Simulation summary

compound & symmetry & system & functional & remark & result \\
\hline
ferroelectric lithium metaniobate & R3c, rhombohedral & Fe at the Li position & HSE06 & this method missed its lab check on levels & FWHM at 300 K of the luminescence from hole capture by a centre of charge +1 0.69 eV \\
tetragonal Al$_2$SbAs & P-4m2, tetragonal & W at the Al position, an ordered alloy & DD-RSH-CAM & - & FWHM at 300 K of the luminescence from hole capture by a centre of charge 0 0.27 eV \\